First-principles data

evGW0@PBEsol predicts that YKCs2Br6 (Fm-3m, no. 225) has a calculated energy gap of 6.81 eV.